Simulation summary

Task: estimate the r2SCAN+rVV10 result for the etch step (*Ge)2(*GeH)GeH + HCl(g) → (*Ge)2(*GeH)GeCl + H2(g) (HCl replacing H) on germanium (100) surface in the 2×1 reconstruction with one hydrogen atom at each end of every dimer (1.28 nm² cell).
Answer: dipole change Δμ per cell along the outward surface normal (TS minus starting surface) -0.15 e Å, TS Hirshfeld charge (reacting Ge atom) 0.15 e, TS Hirshfeld charge (reacting Cl atom) -0.27 e and change in outward dipole moment per cell after the reaction step and removal of any gaseous product, relative to the surface before the step -0.22 e Å

Q: What does PBEsol on r2SCAN+rVV10 geometries give for Al in place of Zr paired with a vacancy of O at the 180° domain wall on (010) in polar orthorhombic (Pca21) ZrO2 (with the tetragonal pattern kept and the polar layers in register, charge +1, defect at (0, 0, 0) and (-0.25, -0.25, 0.25) of the non-polar parent's cell, 3-fold O site, one defect per 54 Å² of wall, wall moving with oxygen staying in its cation tetrahedron) (remark: not checked against measurements; the wall slides freely from some places; uncorrected for its images' field, which can attract the wall)?
A: The energy barrier for the domain wall to step through the defect in the easier direction is 0.001 eV, the energy barrier for the domain wall to step through the defect in the harder direction is 0.425 eV, the overall energy barrier for the domain wall to pass the defect, easier direction is 1.058 eV and the overall activation energy for the domain wall to cross the defect, harder direction is 1.160 eV.

Q: What does rev-vdW-DF2 give for Mo(CO) adsorbed on Mo/N-terminated β-Mo2N(001)?
A: The total net Bader charge summed over the adsorbate atoms is -0.30 e, the work function change upon adsorption at one adsorbate per 1.08 nm² is 0.14 eV and the wavenumber of the stiffest harmonic adsorbate mode is 1486 cm-1.

Task: estimate the r²SCAN result for an O atom (bonded to 2 In, 1 Ga and 1 Zn; 2.58 Å from the defect) at interstitial H (charge -1; as H on metal; nearest metals In at 1.8 Å, In at 1.9 Å, Zn at 2.8 Å, Zn at 3.0 Å and Zn at 3.3 Å) in a-InGaZnO$_4$ at a low density of 5.24 g/cm³ (remark: not checked against measurements; a learned potential made the glass; usually not the lowest form at this charge; includes a lasting rearrangement of the glass; without the cell's charged background, about 0.2 eV higher per unit of positive charge; with the core hole its sign may differ).
Answer: O 1s BE shift (initial state only) vs. mean O BE of the defect-free film -0.07 eV and change in the atom's initial-state O 1s binding energy on introducing the defect 0.26 eV

Q: What does r2SCAN+rVV10 give for the reaction O-[C3H9Si]* + Ru(EtCp)2 → O-Ru(EtCp)* + [C3H9Si]EtCp (Ru(EtCp)2 = bis(ethylcyclopentadienyl)ruthenium) at a full inhibitor layer of (dimethylamino)trimethylsilane (bound by SiMe3(NMe2) + H* → SiC3H9* + C2H7N; 2.8 per nm²) on a-SiO$_2$ with a surface OH coverage of 4.1 per nm² (1.45 nm² cell) (remark: not checked against measurements; from a constrained structure, not a true saddle; one patch of a glass that a learned potential made; the slab has a lower form)?
A: The transition-state energy referenced to the reactants at infinite separation is 4.18 eV and the energy barrier with respect to the adsorbed state is 4.83 eV.

Task: estimate the HSE06 + transition-state theory with a kT/h prefactor result for a near-interface Si dangling-bond defect (two Ge neighbors, one Si neighbor) in HfO$_2$/SiO$_2$/strained Si$_{0.75}$Ge$_{0.25}$(001) (lattice-matched in plane to Si) (0.6 Å into the Si0.75Ge0.25 from interface 4, the lower (001) face of Si0.75Ge0.25 against SiO2, total charge +1, reaction: Si-H + H on an anion → bare Si + H2) (remark: one path at one site in one model; an end point may not be fully relaxed; this method missed its lab check).
Answer: log10 of the zero-point-energy-corrected forward reaction frequency in Hz (s⁻¹) at 125 °C 8.9 and log10 of the zero-point-energy-corrected forward reaction frequency in Hz (s⁻¹) at 400 °C 10.8

Task: estimate the RPBE on r2SCAN geometries result for Al vacancy diffusion in cubic Al$_3$Sc (space group Pm$\bar{3}$m, No. 221) (self-diffusion, rich limits set by the pure elements or spontaneous vacancies, ignoring other compounds) (remark: the same calculation in r2SCAN missed its lab check; diffusion in real samples may be far faster).
Answer: activation energy of diffusion with equilibrium vacancies, Al-rich 2.26 eV and activation energy of diffusion with equilibrium vacancies, Sc-rich 1.67 eV

Q: What does LAK on r2SCAN geometries give for a Zn atom (bonded to 4 O; 3.33 Å from the defect) at an O vacancy (charge +2; the missing O was bonded to 1 In, 1 Ga and 2 Zn; nearest metals Zn at 1.7 Å, In at 2.3 Å, Ga at 2.5 Å, Zn at 3.1 Å and Zn at 3.3 Å) in amorphous In-Ga-Zn oxide (In:Ga:Zn = 1:1:2) (remark: such values missed their lab check; a learned potential made the glass; includes a lasting rearrangement of the glass)?
A: The nuclear quadrupole coupling constant C_Q of ⁶⁷Zn is -33.5 MHz.